Calculated properties

Si(100)-2×1 fully covered by H–Si–Si–NH$_2$ dimers with the same orientation along the row, bis(ethylcyclopentadienyl)ruthenium adsorbed on a full inhibitor layer of butanethiol (bound by BuSH + NH2* → C4H9S* + NH3; 3.4 per nm²), lateral cell area 1.18 nm², under 10 Pa of gas by transition-state theory on HSE06-D3(BJ)//r2SCAN+rVV10 (remark: not checked against measurements; with estimated vibrations) => log10 of the equilibrium fractional coverage by the intact molecule, ignoring reactions (250 °C) -8.5
clean (001) surface of C54-TiSi$_2$, reaction C5H7O2* + H2O → Hacac + OH* at a full inhibitor layer of acetylacetone (enol) (bound by Hacac → C5H7O2* + H*; 2.6 per nm²), lateral cell area 1.57 nm², under 10 Pa of gas by transition-state theory on rev-vdW-DF2//r2SCAN+rVV10 (remark: r2SCAN+rVV10 missed its lab check on layers' densities and losses; a structure isn't fully relaxed; the slab has a lower form) => log10 of the reverse rate constant in s⁻¹ (250 °C) 10.2, Arrhenius activation energy of desorption of the gaseous product (250 °C) 1.42 eV, log10 of the rate constant of desorption of the gaseous product in s⁻¹ (250 °C) 4.4
clean TiN(100) surface, reaction [C4H9S]* + InMe3 → Me* + [C4H9S]InMe2 (InMe3 = trimethylindium) at a full inhibitor layer of butanethiol (bound by BuSH → C4H9S* + ½ H2; 5.6 per nm²), cell footprint 1.78 nm² by rev-vdW-DF2//r2SCAN+rVV10 (remark: not checked against measurements; other bonds change too; the reference layer relaxed to a lower form) => reaction energy (from the separated reactants to the separated products) 1.12 eV
Co(0001) fully covered with fcc-hollow H, versus an amorphous HfO$_2$ surface carrying 6.7 OH per square nanometre, initial uptake of MoO2Cl2 with no inhibitor, p$_{precursor}$ = 10 Pa by transition-state theory on r2SCAN+rVV10 (no better than guessing on published processes) (remark: this method missed its lab check on sticking probabilities; first steps on ideal surfaces, not a film's selectivity; one patch of a glass that a learned potential made; the limits are for a further step that takes 1 s or no time; this approach missed its lab check on selectivity) => lower limit of log10 of the uptake rate on H-covered Co over that on HfO2 (250 °C) -24.6, lower limit of log10 of the uptake rate on H-covered Co over that on HfO2 (400 °C) -22.7, lower limit of log10 of the uptake rate on H-covered Co over that on HfO2 (550 °C) -21.5, upper limit of log10 of the uptake rate on H-covered Co over that on HfO2 (250 °C) -12.4, upper limit of log10 of the uptake rate on H-covered Co over that on HfO2 (400 °C) -10.3, upper limit of log10 of the uptake rate on H-covered Co over that on HfO2 (550 °C) -8.9
clean (0001) surface of ruthenium, reaction HfCp(NMe2)3 → C11H22HfN3* + H* (by C-H scission; HfCp(NMe2)3 = (cyclopentadienyl)tris(dimethylamido)hafnium) at a full inhibitor layer of (dimethylamino)dimethyl(octyl)silane (bound by SiMe2(nOct)(NMe2) → SiC12H28N* + ½ H2; 1.9 per nm²), less one molecule per cell,, lateral cell area 1.57 nm², under 10 Pa of gas by transition-state theory on r2SCAN+rVV10 (remark: not checked against measurements; the reference layer relaxed to a lower form; with estimated vibrations) => Arrhenius activation energy of the reaction from the adsorbed state (250 °C) 0.88 eV, log10 of the prefactor of the reaction from the adsorbed state in s⁻¹ (250 °C) 8.4, log10 of the rate constant of the reaction from the adsorbed state in s⁻¹ (250 °C) -0.2, log10 of the reverse rate constant in s⁻¹ (250 °C) 5.8, log10 of the reaction probability per collision (250 °C) -6.5
bare cubic TaN(100), distorted versus amorphous SiO2 with 4.1 OH per nm², initial uptake of (2,4-dimethylpentadienyl)(ethylcyclopentadienyl)ruthenium with no inhibitor, precursor at 10 Pa by transition-state theory on optB88-vdW//r2SCAN+rVV10 (no better than guessing on published processes) (remark: r2SCAN+rVV10 missed its lab check on sticking probabilities; first steps on ideal surfaces, not a film's selectivity; one patch of a glass that a learned potential made; the slab has a lower form; this approach missed its lab check on selectivity; uptake on SiO2 is rough; uptake on TaN(100) may be too high) => log10 of the uptake rate on TaN(100) over that on SiO2 (250 °C) 4.3, log10 of the uptake rate on TaN(100) over that on SiO2 (350 °C) 3.4
monoclinic HfO$_2$($\bar{1}$11) hydroxylated to 2.3 OH/nm² at terminal sites and 2.3 OH/nm² at bridging sites, reaction MoF6 → MoF5* + F*, cell footprint 1.31 nm² by HSE06-D3(BJ)//r2SCAN+rVV10 (remark: r2SCAN+rVV10 missed its lab check on barriers; a higher saddle may lie on the way; an unconfirmed saddle; other bonds change too) => transition-state energy (relative to the separated reactants) -1.55 eV
a-Si$_3$N$_4$ slab terminated by NH$_2$ (4.3 nm⁻²) and NH (4.3 nm⁻²), tetrakis(dimethylamido)hafnium adsorbed on a full inhibitor layer of octylphosphonic acid (bound by OctPO3H2 + NH2* → PC8H18O3* + NH3; 4.3 per nm²), less one molecule per cell,, lateral cell area 1.16 nm², under 10 Pa of gas by transition-state theory on ωB97M-V//r2SCAN+rVV10 (remark: not checked against measurements; one patch of a glass that a learned potential made; the reference layer relaxed to a lower form; the slab has a lower form; with estimated vibrations) => log10 of the equilibrium fractional coverage by the intact molecule, ignoring reactions (250 °C) -8.8
model native oxide of W: a-WO$_3$, 4.1 OH nm⁻², MoO2Cl2 adsorbed on a full inhibitor layer of butylphosphonic acid (bound by BuPO3H2 + OH* → PC4H10O3* + H2O; 1.4 per nm²), lateral cell area 1.46 nm², under 10 Pa of gas by transition-state theory on optB88-vdW//r2SCAN+rVV10 (remark: not checked against measurements; one patch of a glass that a learned potential made; with estimated vibrations) => log10 of the equilibrium fractional coverage by the intact molecule, ignoring reactions (400 °C) -8.5
methyl-terminated amorphous SiO$_2$ with residual OH (2.8 Si-CH$_3$ and 1.4 OH per nm²), a model of SiOCH, reaction O-[C3H9Si]* + TiI4 → O-TiI3* + [C3H9Si]I at a full inhibitor layer of (dimethylamino)trimethylsilane (bound by SiMe3(NMe2) + H* → SiC3H9* + C2H7N; 0.7 per nm²), lateral cell area 1.45 nm², under 10 Pa of gas by transition-state theory on rev-vdW-DF2//r2SCAN+rVV10 (remark: not checked against measurements; one patch of a glass that a learned potential made; the slab may have a lower form; with estimated vibrations) => log10 of the rate constant of the reaction from the adsorbed state in s⁻¹ (400 °C) -2.6
a-MoO$_3$ with 4.1 OH/nm² (Mo native oxide model), reaction C6H6N* + H2 → aniline + H* at a full inhibitor layer of aniline (bound by aniline + OH* → C6H6N* + H2O; 2.7 per nm²), lateral cell area 1.46 nm², under 10 Pa of gas by transition-state theory on r2SCAN+rVV10 (remark: this method missed its lab check on layers' densities and losses; a lower path may exist; a structure isn't fully relaxed; one patch of a glass that a learned potential made) => log10 of the net rate per site in s⁻¹, ignoring competing reactions (150 °C) -19.1, log10 of the net rate per site in s⁻¹, ignoring competing reactions (250 °C) -14.9, log10 of the net rate per site in s⁻¹, ignoring competing reactions (350 °C) -12.1, log10 of the net rate per site in s⁻¹, ignoring competing reactions (450 °C) -10.0
clean (110) surface of tungsten, reaction AlEt3 → C6H14Al* + H* (by C-H scission; AlEt3 = triethylaluminium) at a full inhibitor layer of butanethiol (bound by BuSH → C4H9S* + ½ H2; 6.1 per nm²), less one molecule per cell,, lateral cell area 1.48 nm², under 10 Pa of gas by transition-state theory on rev-vdW-DF2//r2SCAN+rVV10 (remark: not checked against measurements; from a constrained structure, not a true saddle; the inhibitors move aside, over an unknown barrier; the reference layer relaxed to a lower form; the top may be a constrained point on the way into the layer; with estimated vibrations) => log10 of the reverse rate constant in s⁻¹ (250 °C) 1.3, log10 of the reaction probability per collision (250 °C) -15.5
clean (111) surface of copper, reaction Al(iBu)3 → AlC8H18* + C4H8* + H* (in which further bonds part too; Al(iBu)3 = triisobutylaluminium), cell footprint 1.48 nm² by RPBE//r2SCAN+rVV10 (remark: not checked against measurements; other bonds change too) => reaction energy (from the separated reactants to the adsorbed products, with the surface annealed) 0.82 eV
clean (111) surface of iridium, reaction C4H9S* → C4H9* + S* at a full inhibitor layer of butanethiol (bound by BuSH → C4H9S* + ½ H2; 5.7 per nm²), cell footprint 1.59 nm² by rev-vdW-DF2//r2SCAN+rVV10 (remark: r2SCAN+rVV10 missed its lab check on layers' densities and losses; the products may lie far above their lowest places) => reaction energy (to the adsorbed products) 0.13 eV
Cu2O(100) with 5.6 bridging OH per nm² (a model of copper's native oxide), reaction O-H* + HfCl4 → O-HfCl3* + HCl at a full inhibitor layer of bis(dimethylamino)dimethylsilane (bound by SiMe2(NMe2)2 + H* → SiC4H12N* + C2H7N; 1.4 per nm²), less one molecule per cell,, 1.43 nm² cell by r2SCAN+rVV10 (remark: not checked against measurements) => reaction energy (from the separated reactants to the separated products) -1.02 eV
disordered RuO2 layer on Ru(0001), with 3.8 OH per nm² (a model of ruthenium's native oxide), reaction O-[C3H9Si]* + Ru(EtCp)2 → O-Ru(EtCp)* + [C3H9Si]EtCp (Ru(EtCp)2 = bis(ethylcyclopentadienyl)ruthenium) at a full inhibitor layer of (dimethylamino)trimethylsilane (bound by SiMe3(NMe2) + H* → SiC3H9* + C2H7N; 2.5 per nm²), 1.57 nm² cell, gas at 10 Pa by transition-state theory on rev-vdW-DF2//r2SCAN+rVV10 (remark: not checked against measurements; from a constrained structure, not a true saddle; its electronic state is in doubt; one patch of a glass that a learned potential made; the final products' energy is unknown; with estimated vibrations) => log10 of the net rate per site in s⁻¹, ignoring competing reactions (150 °C) -46.8, log10 of the net rate per site in s⁻¹, ignoring competing reactions (250 °C) -38.0, log10 of the net rate per site in s⁻¹, ignoring competing reactions (350 °C) -32.0
Si$_{0.5}$Ge$_{0.5}$(100)-2×1 surface with one hydrogen atom bonded to each end of every dimer, reaction Ge-H* + B2H6 → Ge-B2H5* + H2, lateral cell area 1.22 nm², under 10 Pa of gas by transition-state theory on r2SCAN+rVV10 (remark: not checked against measurements; one random arrangement of the alloy; other bonds change too) => log10 of the prefactor of desorption of the gaseous product in s⁻¹ (250 °C) 11.7, log10 of the rate constant of desorption of the gaseous product in s⁻¹ (250 °C) 12.3
OH-terminated amorphous Ta$_2$O$_5$ (4.7 OH nm⁻²), tricarbonyl(trimethylenemethane)ruthenium adsorbed on a full inhibitor layer of butylphosphonic acid (bound by BuPO3H2 + OH* → PC4H10O3* + H2O; 4.7 per nm²), lateral cell area 1.27 nm², under 10 Pa of gas by transition-state theory on HSE06-D3(BJ)//r2SCAN+rVV10 (remark: not checked against measurements; one patch of a glass that a learned potential made; the slab has a lower form; with estimated vibrations) => log10 of the equilibrium fractional coverage by the intact molecule, ignoring reactions (250 °C) -9.6
w-CoO(0001) with a bridging OH density of 5.7 × 10¹⁴ cm⁻² (Co native oxide model), reaction MoCl5 → MoCl4* + Cl* at a full inhibitor layer of butylphosphonic acid (bound by BuPO3H2 → PC4H10O3* + H*; 2.8 per nm²), less one molecule per cell,, cell footprint 1.40 nm² by r2SCAN+rVV10 (remark: not checked against measurements; a surface atom is drawn up, over an unknown barrier; in the adsorbed product the ligand only bridges to the surface) => reaction energy (from the separated reactants to the adsorbed products) -2.73 eV
clean (110) surface of molybdenum, tricarbonyl(cycloheptatriene)molybdenum adsorbed on a full inhibitor layer of acetic acid (bound by AcOH → C2H3O* + O* + ½ H2; 3.9 per nm²), lateral cell area 1.54 nm², under 10 Pa of gas by transition-state theory on rev-vdW-DF2//r2SCAN+rVV10 (remark: not checked against measurements; with estimated vibrations) => log10 of the equilibrium fractional coverage by the intact molecule, ignoring reactions (250 °C) -8.5
clean (0001) surface of cobalt, reaction Ru(tmm)(CO)3 → C7H5O3Ru* + H* (by C-H scission; Ru(tmm)(CO)3 = tricarbonyl(trimethylenemethane)ruthenium) at a full inhibitor layer of trimethoxy(propyl)silane (bound by Si(nPr)(OMe)3 → SiC6H15O3* + ½ H2; 1.4 per nm²), lateral cell area 1.47 nm², under 10 Pa of gas by transition-state theory on optB88-vdW//r2SCAN+rVV10 (remark: not checked against measurements; from a constrained structure, not a true saddle; the inhibitors move aside, over an unknown barrier; the rate leaves out the wait in a deeper state, so may be far too fast; the top may be a constrained point on the way into the layer; with estimated vibrations) => log10 of the net rate per site in s⁻¹, ignoring competing reactions (150 °C) -0.3, log10 of the net rate per site in s⁻¹, ignoring competing reactions (250 °C) -0.4, log10 of the net rate per site in s⁻¹, ignoring competing reactions (350 °C) -0.4
hydroxyl-covered hexagonal La$_2$O$_3$(0001) (OH coverage 10.0 nm⁻²), (cyclopentadienyl)tris(dimethylamido)hafnium adsorbed, cell footprint 1.20 nm² by transition-state theory on optB88-vdW//r2SCAN+rVV10 (remark: not checked against measurements; includes a rearrangement of the surface; the slab has a lower form; the surface has many forms, and lower ones may exist) => Arrhenius activation energy of molecular desorption (250 °C) 1.29 eV, log10 of the rate constant of molecular desorption in s⁻¹ (150 °C) 7.6, log10 of the rate constant of molecular desorption in s⁻¹ (250 °C) 10.6, log10 of the rate constant of molecular desorption in s⁻¹ (350 °C) 12.6
OH-terminated amorphous Al$_2$O$_3$ (7.2 OH nm⁻²), reaction GaCl3 → GaCl2* + Cl* at a full inhibitor layer of aniline (bound by aniline + OH* → C6H6N* + H2O; 4.5 per nm²), less one molecule per cell,, cell footprint 1.11 nm² by r2SCAN+rVV10 (remark: one patch of a glass that a learned potential made; the slab has a lower form) => reacting Ga-O distance at the transition state 2.52 Å, reacting Cl-Al distance at the transition state 2.31 Å, reacting Ga-Cl distance at the transition state 2.45 Å, reacting O-Al distance at the transition state 1.91 Å
clean TiC(100) surface, reaction RuO4 → RuO3* + O*, cell footprint 1.21 nm² by r2SCAN+rVV10 (remark: a structure isn't fully relaxed) => Bader charge of the reacting Ti atom at the transition state 1.85 e, Bader charge of the reacting Ru atom at the transition state 1.58 e, Bader charge of the reacting O atom at the transition state -0.89 e